elementary step *Al(CH3CH(CH2)CH3)F → *Al(CH3CH(CH2)CH3) + *F on the Al termination of NiAl(100)
functional: rev-vdW-DF2
d_TS(Al-F), breaking bond: 2.95 Å
imaginary frequency of the transition state (magnitude, rigid slab): 67 cm-1
ZPE(TS) − ZPE(reactant state): -0.01 eV